DFT results

CoRuS2 in No. 115 was studied in r2SCAN+rVV10, where its maximum ρλ over the transport axes equals 168 ×10⁻¹⁶ Ω m².

Within DFT-r2SCAN, Ni2Zn3In in No. 191 is found to have a maximum ρλ over the transport axes of 10.6 ×10⁻¹⁶ Ω m².

NaMnZrS3 in No. 63 was studied in DFT-r2SCAN, where its maximum ρλ over the transport axes equals 400 ×10⁻¹⁶ Ω m² and its transport spin polarization Pt equals -100 %.

BaCu3Te3 in No. 176 was studied in r2SCAN+rVV10, where its maximum ρλ over the transport axes equals 59.8 ×10⁻¹⁶ Ω m².

Within r2SCAN+rVV10, Ni3PtTe8 in No. 12 is found to have a maximum ρλ over the transport axes of 19.3 ×10⁻¹⁶ Ω m².

Within DFT-r2SCAN, MgPd6Cu5 in No. 65 is found to have a maximum ρλ over the transport axes of 14.1 ×10⁻¹⁶ Ω m².

Sr4NiAu in No. 15 was studied in DFT-r2SCAN, where its maximum ρλ over the transport axes equals 41.2 ×10⁻¹⁶ Ω m².

Within DFT-r2SCAN, V5Si in No. 65 is found to have a maximum ρλ over the transport axes of 11.0 ×10⁻¹⁶ Ω m².

Sr2PdPt3Bi4 in No. 115 was studied in r2SCAN+rVV10, where its maximum ρλ over the transport axes equals 46.1 ×10⁻¹⁶ Ω m².

Pd6Ge2S in No. 189 was studied in DFT-r2SCAN, where its maximum ρλ over the transport axes equals 18.8 ×10⁻¹⁶ Ω m².

Ta2Nb10InSn3 in No. 47 was studied in DFT-r2SCAN, where its maximum ρλ over the transport axes equals 14.2 ×10⁻¹⁶ Ω m².

Within DFT-r2SCAN, YNiIr2B in No. 123 is found to have a maximum ρλ over the transport axes of 52.7 ×10⁻¹⁶ Ω m².